Calculated properties

compound  space group  system  functional  remark  result
SiO2 (amorphous, 1.4 free OH/nm²)  -  one impact of a neutral 25 eV H atom, incident along the normal, aimed at a point 0.1 Å from the highest Si atom, on a line that passes 1.28 Å from O at the top and 1.96 Å from H 0.1 Å above the top, slab at 0 K  r2SCAN molecular dynamics  the pseudopotentials make the closest collision's repulsion too low; one trajectory, not a mean; a learned potential made the glass  kinetic energy of the atoms that stay (at the run's end, after 80 fs) 1.56 eV; gain in potential energy (at the run's end, after 80 fs) 1.44 eV; energy carried off by the damping that stands for the surrounding solid (at the run's end, after 80 fs) 0.02 eV
the gas-phase ion-pair formation e⁻ + Hnacnac → nacnac⁺ (rearranged) + H⁻ + e⁻  -  parent molecule: N,N'-dimethyl-2,4-pentanediimine (enamine), nacnac: the neutral radical of the N,N'-dimethyl-2,4-pentanediiminato ligand  PBE0-D3(BJ)//ωB97X-D3(BJ)  not checked against measurements  thermochemical threshold energy at 0 K 7.55 eV
boron monoarsenide  F-43m, #216  antiphase boundary on (110), with in-plane displacement from the ideal configuration, p-type, carrier density 2×10²⁰ cm⁻³  r2SCAN meta-GGA  not checked against measurements  fault energy 311 mJ/m²
gas-phase ion-pair formation e⁻ + SiMeBr2 → SiBr2⁻ + CH3⁺ + e⁻  -  -  B2GP-PLYP-D3(BJ)//ωB97X-D3(BJ)  not checked against measurements  thermochemical threshold energy at 0 K 10.39 eV
amorphous Al2O3 with 7.2×10¹⁴ OH/cm²  -  tricarbonyl(cycloheptatriene)molybdenum adsorbed on a full inhibitor layer of (dimethylamino)trimethylsilane (bound by SiMe3(NMe2) + H* → SiC3H9* + C2H7N; 2.7 per nm²), 1.11 nm² supercell  transition-state theory on HSE06-D3(BJ)//r2SCAN+rVV10  not checked against measurements; one patch of a glass that a learned potential made; the slab has a lower form; with estimated vibrations  Arrhenius activation energy of molecular desorption (250 °C) 0.75 eV; log10 of the rate constant of molecular desorption in s⁻¹ (150 °C) 8.9; log10 of the rate constant of molecular desorption in s⁻¹ (250 °C) 10.7; log10 of the rate constant of molecular desorption in s⁻¹ (350 °C) 11.8
Cu2O(100) with 5.6 bridging OH/nm² (model of native copper oxide)  -  reaction O-H* + Ru(C6H6)(chd) → O-Ru(C6H6)(chd·H)* (Ru(C6H6)(chd) = (benzene)(1,3-cyclohexadiene)ruthenium), 1.43 nm² supercell  r2SCAN+rVV10  -  H-C distance at the transition state (a bond that the reaction forms) 1.14 Å; Ru-O distance at the transition state (a bond that the reaction forms) 2.97 Å; O-H distance at the transition state (a bond that the reaction breaks) 1.86 Å; lower bound on the transition state's imaginary frequency 97 cm-1
amorphous InGaZnO4  -  O atom (bonded to 2 In, 1 Ga and 1 Zn; 3.42 Å from the defect) at an O vacancy holding one H (charge -1; as H on metal; the missing O was bonded to 3 In and 1 Ga; nearest metals Ga at 1.5 Å, Zn at 1.9 Å, Ga at 2.2 Å, Zn at 3.2 Å and Ga at 3.3 Å)  r2SCAN meta-GGA  such values missed their lab check; a learned potential made the glass; metals trap two of the electrons, and in HSE06 such forms are almost never as stable as charge +1; the sign means little, as η is near 1  quadrupole coupling C_Q of ¹⁷O -2.16 MHz; field-gradient asymmetry η 0.94
clean (110) facet of Mo  -  reaction Ru(EtCp)2 → Ru(EtCp)* + EtCp* (Ru(EtCp)2 = bis(ethylcyclopentadienyl)ruthenium) at a full inhibitor layer of butanal (bound by butanal → C4H7O* + ½ H2; 5.9 per nm²), supercell area 1.54 nm², p_gas = 10 Pa  transition-state theory on rev-vdW-DF2//r2SCAN+rVV10  not checked against measurements; a structure isn't fully relaxed; from a constrained structure, not a true saddle; its electronic state is in doubt; the final products' energy is unknown; with estimated vibrations  log10 of the net rate per site in s⁻¹, ignoring competing reactions (150 °C) -97.9; log10 of the net rate per site in s⁻¹, ignoring competing reactions (250 °C) -79.5; log10 of the net rate per site in s⁻¹, ignoring competing reactions (350 °C) -67.0
adsorbed SiH2N(CH3)2 on Si-terminated tetragonal WSi2(112)  -  -  rev-vdW-DF2  -  net Bader charge on the adsorbate -0.34 e; work function change on adsorption (one adsorbate per 1.24 nm²) -0.52 eV; highest harmonic wavenumber of the adsorbate 3021 cm-1
CHCHCHCCH adsorbate on Si-terminated RhSi(011) with the MnP structure (lattice axes b < a < c)  -  -  r2SCAN+rVV10//rev-vdW-DF2  the same calculation in rev-vdW-DF2 missed its lab check  formation energy (against CH4(g) and H2(g)) 6.85 eV
gaseous CuCp(thf)  -  name: (cyclopentadienyl)(tetrahydrofuran)copper  r2SCAN-D4//ωB97X-D3(BJ)  not checked against measurements; the double hybrid and the other functionals disagree  adiabatic ionization energy 6.25 eV
gaseous (hexafluoroacetylacetonato)(vinyltrimethylsilane)copper (Cu(hfac)(vtms))  -  Cu atom (bonded to 2 O and 2 C), free molecule  r2SCAN on r2SCAN+rVV10 geometries  -  Bader charge of Cu (ground state) 0.79 e; Bader charge of Cu (with the core hole, counting its charge) 1.27 e
Al2SiO5 glass  -  reaction Si-O + H2O → Si-OH + H-O of one molecule with one Si-O bond, for one representative 1.6 Å Si–O bond, attacked Si coordinated by 4 O, leaving O by 2 Si, Si–O–Si angle 137°  PBE0-D3(BJ) on r2SCAN+rVV10 geometries  barely checked against measurements; a learned potential made the glass; other bonds change too; probably about 0.2 eV too low, to judge by coupled cluster on molecules; the search is unsure in glasses with a metal; includes the molecule's move from another atom, where it may react more easily; the attacked bond doesn't fully break; a higher saddle may lie on the way  activation barrier (from the molecule's lowest state beside the bond) 2.26 eV
a 5-layer stack of BN in Ab Ba Ac Ba Ab stacking  -  sites lettered from the bottom, anions in capitals  r2SCAN+rVV10  -  lattice constant (fixed at the lone layer's) 2.498 Å
gaseous TaCl(OH)⁺  -  triplet, cation of: chloro(hydroxo)tantalum  B2GP-PLYP-D3(BJ)//ωB97X-D3(BJ)  the singlet is spin-contaminated, so the true gap is probably about twice this  electronic energy of the singlet relative to the triplet 0.15 eV
gallium substituting for aluminum at the 180-degree domain wall on (10-10) in wurtzite AlN  -  zigzag inversion domain wall IDB*, defect charge 0, one defect in every 93 Å² of wall plane  LDA on r2SCAN+rVV10 geometries  not checked against measurements  binding energy to the wall (positive if they attract) 0.001 eV; size of its energy difference between the two domains 0.000 eV
reaction cyclo[CH(SiI2)CHCHCHCH]* → cyclo[CH(SiI)CHCHCHCH]* + I* on Si-terminated TiSi(210) (axes b < c < a)  -  -  r2SCAN+rVV10//rev-vdW-DF2  the same calculation in rev-vdW-DF2 missed its lab check  activation barrier from the adsorbed reactant 0.02 eV
4H-carborundum  -  interstitial Cu (Cu_i), chemical potentials referenced to the elemental phases  r2SCAN with HSE06 band edges  a lower state may be missing; not checked against measurements  formation energy with Fermi level in mid gap 4.78 eV; most stable charge with Fermi level in mid gap 1 e
fluorinated w-ZnO(10-10) (11.9 F/nm²)  -  reaction Zn(OiPr)2* → Zn vacancy + Zn(OiPr)2(g) at a top Zn atom (originally bonded to 4 F and 1 O), 1.34 nm² surface cell  rev-vdW-DF2//r2SCAN+rVV10  not checked against measurements; the surface is metastable, as it has a lower form  desorption energy of the etch product 3.08 eV
HCl adsorbed on Mo/N-terminated β-Mo2N(001)  -  -  rev-vdW-DF2  this method missed its lab check; some starts fell apart, so it may be short-lived  adsorption energy (negative if bound) -0.44 eV
fluorine-on-oxygen substitutional defect in amorphous indium-gallium-zinc oxide (In:Ga:Zn molar ratio of 4:2:3)  -  O site, original bond lengths Ga–O 1.88 Å, Zn–O 2.05 and 2.06 Å, In–O 2.41 Å  HISS  a learned potential made the glass; not checked against measurements; one site in one model  transition level below conduction band (+1/-1) -0.29 eV
diamond cubic elemental silicon  Fd-3m, #227  complex formed by a substitutional Pt dopant and interstitial Na (Pt_Si–Na_i), total spin moment of 1 μB in the +2 charge state and 0 μB in the +1 charge state  r2SCAN meta-GGA  the spin is unsure; the pair isn't bound at some charges; one charge would lose its carrier to a band; such energies were too low in their lab check  vertical emission energy if radiative (electron capture at charge +2) 0.75 eV
gas-phase dissociative ionization e⁻ + MoO2Cl(OEt) → MoO2Cl + OEt⁺ (rearranged) + 2 e⁻  -  -  r2SCAN-D4//ωB97X-D3(BJ)  not checked against measurements  thermochemical threshold energy at 0 K 10.63 eV
unsupported 8-cation-layer HfO2 (001) slab cleaved from the monoclinic P21/c phase  -  H2O adsorbed on both faces, 2 per 26 Å² on each  HSE06 on r2SCAN+rVV10 geometries  not checked against measurements; sensitive to the arrangement of H  magnitude of the difference between its faces' vacuum levels 0.00 eV; change in ionisation energy from the bare film (from the bulk band edge, mean of both faces) -1.47 eV
layered hexagonal (held flat) Ga0.75Sc0.25N with compensating vacancies on 2.08% of the cation sites and compensating vacancies on 2.08% of the N sites  -  stress-free, Ga35Sc12N47 SQS supercell, one configuration  DFT (PBEsol)  -  lattice constant a 3.419 Å; lattice constant c 4.577 Å
Al2Lu  Fd-3m, #227  missing Al atom (v_Al)  LAK + defect scattering theory  not checked against measurements  residual resistivity in the dilute limit 24.8 μΩ cm per at.%
a rearranged form of hydroxylated hexagonal La2O3(0001), with OH, after replacing 5.0 OH per nm² by F  -  1.20 nm² cell  HSE06//r2SCAN+rVV10  -  shift of the vacuum level from the unmodified surface (against the potential deep in the slab) 0.60 eV
bare Mo(110) versus bare amorphous HfO2  -  initial uptake of MoO2Cl2 after the inhibitor (dimethylamino)trimethylsilane (100 Pa; a layer with a one-molecule gap in each cell wherever it stays, which leaves bare HfO2 with none), precursor partial pressure 10 Pa  transition-state theory on optB88-vdW//r2SCAN+rVV10 (no better than guessing on published processes)  r2SCAN+rVV10 missed its lab check on sticking probabilities; first steps on ideal surfaces, not a film's selectivity; one patch of a glass that a learned potential made; this approach missed its lab check on selectivity; uptake on Mo(110) may be too high; uptake on bare HfO2 may be too high  log10 of the uptake rate on Mo(110) over that on bare HfO2 (250 °C) 0.0; log10 of the uptake rate on Mo(110) over that on bare HfO2 (400 °C) 0.0
rutile-phase TiO2  -  (101) film at 0% biaxial strain, space group P42/mnm, the ideal rutile cell's axes  r2SCAN+rVV10  this method missed its lab check; r2SCAN+rVV10 missed a lab check of how strain shifts anatase's soft mode; undoped rutile TiO2 comes out much too soft  soft-mode frequency along a 111 cm-1; soft-mode frequency along b 111 cm-1; soft-mode frequency along c 106 cm-1; soft-mode share of the ionic permittivity along a 0.99; soft-mode share of the ionic permittivity along b 0.99; soft-mode share of the ionic permittivity along c 1
In-Ga-Zn oxide (amorphous, 1:3:2 metal atomic ratio)  -  O atom (bonded to 1 In and 2 Ga; 3.93 Å from the defect) at interstitial H (charge +1; as a hydroxyl; nearest metals Zn at 2.4 Å, Zn at 2.5 Å, In at 2.6 Å, Ga at 2.6 Å and In at 2.7 Å)  HSE06 on r2SCAN geometries  such values missed their lab check; a learned potential made the glass  quadrupole coupling C_Q of ¹⁷O 6.66 MHz
second transition state in the aqueous cleavage of the Si-O bond of Si(OH)3-OGa(OH)2(H2O) (a cluster model of a silicate of Ga) by water (helped by H3PO4)  -  3 further explicit waters, etchant at 1 mol/L, associative path; at this point: 2 H transfers  ωB97M-V/SMD//B3LYP-D4  -  Si-O Wiberg bond order (bond to the leaving group) 0.65; intrinsic atomic orbital charge on the central Si 1.89 e; intrinsic atomic orbital charge on the leaving O -0.91 e
gaseous Mo(CO)4(OH2)  -  name: aquatetracarbonylmolybdenum  ωB97M-V without VV10//ωB97X-D3(BJ)  -  dipole moment 7.47 D